First-principles data

bare Ru(0001), band of the antisymmetric C-H stretch of CH3 bonded to Ru and Si (2 modes per cell) at the reacting site after the step SiHMe3 → SiMe3* + H*, 1.0 nm² cell
functional: r²SCAN+rVV10
remark: such values missed their lab check in r2SCAN+rVV10; the product may have lower forms
mean harmonic wavenumber weighted by IR intensity: 3101 cm-1
anharmonic vibrational frequency in the Morse approximation: 2910 cm-1
ν̃_harm with H replaced by ²H: 2298 cm-1

AlN(10-10) surface with each top-layer Al capped by one OH and each top-layer N by one H, band of the Al-O stretch of OH bonded to Al (2 modes per cell) at the reacting site after the step O-H* + HfCl4 → O-HfCl3* + HCl, computational cell 0.9 nm² in area
functional: HSE06-D3(BJ)
remark: the product may have lower forms
mean harmonic wavenumber weighted by IR intensity: 829 cm-1

α-quartz SiO2(0001) surface with 9.7 geminal silanols/nm², band of the bend of OH bonded to Hf and Si (one mode per cell) at the reacting site after the step O-H* + HfCl4 → O-HfCl3* + HCl, computational cell 1.4 nm² in area
functional: r²SCAN+rVV10
remark: such values missed their lab check in r2SCAN+rVV10; the product may have lower forms
harm. freq.: 1187 cm-1
ν̃_harm with H replaced by ²H: 900 cm-1

a-InGaZnO4 surface at a coverage of 6.9 OH/nm², band of the Si-H stretch of SiH3 bonded to O (the 3rd highest in wavenumber of 3 such; one mode per cell) at the reacting site before the step O-H* + O-SiH3* → (O)2SiH2* + H2 (earlier: SiH3(NiPr2) binds at O-H and loses NiPr2 as HNiPr2), computational cell 1.2 nm² in area
functional: r²SCAN+rVV10
remark: such values missed their lab check in r2SCAN+rVV10; one small patch, and a learned potential made the glass
harm. freq.: 2123 cm-1
anharmonic vibrational frequency in the Morse approximation: 2045 cm-1
ν̃_harm with H replaced by ²H: 1526 cm-1

amorphous Si3N4 with 4.3 NH2/nm² and 4.3 NH/nm², gain peak (mostly the bend of NH bonded to Hf and Si) in the infrared difference spectrum (after less before, reacting groups only, field normal to the surface, 20 cm-1 line width) of the step N-H* + Hf(NMe2)4 → N-Hf(NMe2)3* + HNMe2, computational cell 1.2 nm² in area
functional: r²SCAN+rVV10
remark: such values missed their lab check in r2SCAN+rVV10; one small patch, and a learned potential made the glass; the product may have lower forms
harm. freq.: 1062 cm-1

aminated m-HfO2(001) carrying 3.8 μ2-NH2 and 3.8 μ2-OH per nm², band of the Mo-Cl stretch of Cl bonded to Mo (mixed with the skeletal bend at Hf bonded to N and six O; one mode per cell) at the reacting site after the step N-H* + MoO2Cl2 → N-MoO2Cl* + HCl, computational cell 1.1 nm² in area
functional: rev-vdW-DF2
remark: such values missed their lab check in r2SCAN+rVV10; the product may have lower forms; less sure, as it couples to atoms that were held
harm. freq.: 321 cm-1

diamond-cubic germanium in Fd-3m, F_i–B_Ge complex, at the measured lattice, charge 0, Cs symmetry, local vibrational mode: the highest of 4, mainly a stretch of F-B
functional: DFT (PBEsol)
harmonic frequency calculated in the 64-atom host supercell with one k-point: 743 cm-1

hydroxylated monoclinic ZrO2(-111), with 4.5 bridging OH per nm², band of the bend of OH bonded to Hf and Zr (the higher in wavenumber of 2 such; one mode per cell) at the reacting site after the step O-H* + HfCl4 → O-HfCl3* + HCl, 1.3 nm² cell
functional: DFT (PBEsol)
remark: such values missed their lab check in r2SCAN+rVV10; the product may have lower forms
harm. freq.: 727 cm-1